Task: estimate the HSE06 ΔSCF on r²SCAN+rVV10 geometries result for a C atom (in a molecule with no bond to the surface; bonded to H and 2 C; one of 5 alike) of intact adsorbed benzaldehyde on α-cristobalite SiO2(101) with 4.9 single silanols per nm² (coverage 0.61 per nm²) (remark: not checked against measurements).
Answer: core-level C 1s binding-energy shift (relative to C bonded to H and 2 C in gaseous benzaldehyde, 1.38 and 1.40 Å from its heavy neighbours) -0.07 eV

Q: What does PBEsol ΔSCF on r²SCAN+rVV10 geometries give for a C atom (bonded to H and 2 C, and to Mo of the surface) of intact adsorbed (benzene)(1,3-cyclohexadiene)ruthenium on Mo(110)-(2×1) with 0.5 ML of O in threefold hollow sites (surface coverage 0.89 nm⁻²) (remark: not checked against measurements; partly dissociated, with a bond stretched by over 18%; at best metastable, as a reacted form is lower)?
A: The core-level C 1s binding-energy shift (relative to C bonded to H, 2 C and Ru in gaseous Ru(C6H6)(chd), 1.41, 1.42 and 2.24 Å from its heavy neighbours, after adding the adsorbate-free surface's work function) is -1.14 eV.